t-lanthanum niobate, Ga(Nb) defect, sublattice concentration 1/8
functional: N12
remark: doubtful: it includes the strain energy of another functional's geometry
ΔE_sub: 7.70 eV

ZrTaIr2 [P4/mmm], Au substituting for Ir, 1 in 16
functional: r2SCAN
ΔE_sub: 1.24 eV

ditantalum silicide [#140], Ir(Si) defect, sublattice concentration 1/8
functional: HSE06
ΔE_sub: 0.21 eV

CsH₂I [#59], Te(I) defect, sublattice concentration 1/8
functional: rSCAN
remark: doubtful: it includes the strain energy of another functional's geometry
ΔE_sub: 2.53 eV

KTlTe₂ [#140], Pb(Tl) defect, sublattice concentration 1/8
functional: r2SCAN
remark: doubtful
ΔE_sub: -0.06 eV

Sn3Ge4Si5 [Pm], B substituting for Si (site 3 of 5), 1 in 10
functional: PBEsol
ΔE_sub: 1.00 eV

Ba₂SrPd₄Bi₃ [#21], Sn(Bi) defect (5-fold site), sublattice concentration 1/9
functional: PET-OMAD-S (machine-learned potential)
ΔE_sub: -0.33 eV

MnRuNiAl [#216], Co(Ru) defect, sublattice concentration 1/8
functional: r2SCAN
ΔE_sub: -0.10 eV